| Compound | System | Theory | Remark | Result |
|---|---|---|---|---|
| the reaction HCOOH* → HCOO* + H* on Mo(110) | - | optB88-vdW//rev-vdW-DF2 | the same calculation in rev-vdW-DF2 missed its lab check | activation barrier from the adsorbed reactant 0.68 eV; energy of the transition state relative to the gas-phase reactant -1.04 eV |
| the reaction Ru(CH2CHCHCH2)(PhEt)* → Ru(CH2CHCHCH)(PhEt)* + H* on Ru(0001) precovered with 1.3 PhEt per nm² | 1.59 nm² cell, PhEt: ethylbenzene | r2SCAN+rVV10//rev-vdW-DF2 | the same calculation in rev-vdW-DF2 missed its lab check on clean surfaces' barriers | activation barrier from the adsorbed reactant 0.22 eV; energy of the transition state relative to the gas-phase reactant -2.80 eV; energy of the transition state less that on the clean surface, both relative to the gas 0.68 eV |
| surface reaction CCHCH2CHCCCH2CO_ads → CH2CCCHCH2CHC_ads + CO_ads over Ir(111) | - | rev-vdW-DF2 | this method missed its lab check | activation barrier from the adsorbed reactant 0.82 eV |
| the reaction Al(CH3)Br2* → Al(CH3)Br* + Br* on Al-terminated γ-TiAl(110) | - | RPBE//rev-vdW-DF2 | - | activation barrier from the adsorbed reactant 0.13 eV; energy of the transition state relative to the gas-phase reactant -0.86 eV |
| NbCl(a) → Nb(a) + Cl(a) dissociation step on the Si-terminated NbSi2(10-12) facet | - | RPBE//rev-vdW-DF2 | - | activation barrier from the adsorbed reactant 1.38 eV |
| surface reaction CHCHC_ads → CHC_ads + CH_ads on tetragonal MoSi2(112), Si termination | - | rev-vdW-DF2 | this method missed its lab check; a much lower path may exist | activation barrier from the adsorbed reactant 2.35 eV |
| AlFI2(a) → AlFI(a) + I(a) on NiAl(110)-Al/Ni | - | r2SCAN+rVV10//rev-vdW-DF2 | the same calculation in rev-vdW-DF2 missed its lab check; a bond is so stretched that an adsorbate may be little more than its pieces | activation barrier from the adsorbed reactant 0.22 eV |
| Al/Rh-terminated RhAl(110): Al(Me-amd)(C2H5)2* -> Al(C2H5)2* + Me-amd* | Me-amd: N,N'-dimethylacetamidinate | r2SCAN+rVV10//rev-vdW-DF2 | the same calculation in rev-vdW-DF2 missed its lab check; only an estimate, as no saddle converged | activation barrier from the adsorbed reactant 0.13 eV; energy of the transition state relative to the gas-phase reactant -1.92 eV |
| the reaction CCN* → C2* + N* on Al/Sc-terminated Al3Sc(111) | - | optB88-vdW//rev-vdW-DF2 | the same calculation in rev-vdW-DF2 missed its lab check; the surface itself rearranges | activation barrier from the adsorbed reactant 0.80 eV |
| the reaction Pt(MeCp)* → Pt(cyclo[C(CH2)CHCHCHCH])* + H* on Si-terminated PtSi(011) (axes b < a < c) | - | r2SCAN+rVV10//rev-vdW-DF2 | the same calculation in rev-vdW-DF2 missed its lab check | activation barrier from the adsorbed reactant 0.58 eV |
| the reaction CCHCHCCCHO* → CCHCHCCCO* + H* on Rh(211) | - | optB88-vdW//rev-vdW-DF2 | the same calculation in rev-vdW-DF2 missed its lab check | activation barrier from the adsorbed reactant 0.76 eV |
| reaction cyclo[CH2CH2CHCHCH]* → CpH* + H* on Si-terminated IrSi(011) (axes b < a < c) | - | RPBE//rev-vdW-DF2 | - | activation barrier from the adsorbed reactant 1.28 eV |
| splitting of chemisorbed CH2NH2 into adsorbed CHNH2 and a hydrogen adatom on Si-terminated CoSi2(111) | - | RPBE//rev-vdW-DF2 | - | activation barrier from the adsorbed reactant 0.45 eV |
| isomerization of cyclic C(C)CCHCHCH(ads) to CHCHCHC(C)C(ads) over Ni/Si-terminated NiSi (111) | - | RPBE//rev-vdW-DF2 | the surface itself rearranges | activation barrier from the adsorbed reactant 1.88 eV |
| the reaction Ti(N(CH3)2)Cp(NH)* → Ti(N(CH3)2)(Cp)* + NH* on N/Ti-terminated TiN(100) | - | rev-vdW-DF2 | this method missed its lab check | activation barrier from the adsorbed reactant 2.47 eV |
| breakup of surface-bound SiI3N(CH3)2 into surface-bound SiI2N(CH3)2 and I fragments on (021)-oriented, Si-terminated C49 TiSi2 (crystal axes chosen so that a < c < b) | - | rev-vdW-DF2 | this method missed its lab check | activation barrier from the adsorbed reactant 0.30 eV; energy of the transition state relative to the gas-phase reactant -0.61 eV |
| IrF* → Ir* + F* step on the mixed Al–Ir-terminated IrAl(110) slab | - | r2SCAN+rVV10//rev-vdW-DF2 | the same calculation in rev-vdW-DF2 missed its lab check | activation barrier from the adsorbed reactant 1.05 eV |
| dissociation of MoO(HCl)NCl3* into MoONCl3* and HCl* on Mo/N-terminated β-Mo2N(001) | - | optB88-vdW//rev-vdW-DF2 | the same calculation in rev-vdW-DF2 missed its lab check; only an estimate, as no saddle converged | activation barrier from the adsorbed reactant 0.24 eV |